Calculated properties

chalcopyrite zinc silicon diarsenide
functional: r2SCAN
pressure derivative of the highest mode frequency: 6.0 cm-1/GPa
Grüneisen parameter of the highest-frequency mode: 1.18
lowest mode Grüneisen constant from 50 cm-1 upwards: -0.9
B: 77 GPa

Zr3GaO in Cmcm
functional: r2SCAN
pressure derivative of the highest mode frequency: 5.8 cm-1/GPa
Grüneisen parameter of the highest-frequency mode: 1.99
lowest mode Grüneisen constant from 50 cm-1 upwards: 0.8
B: 152 GPa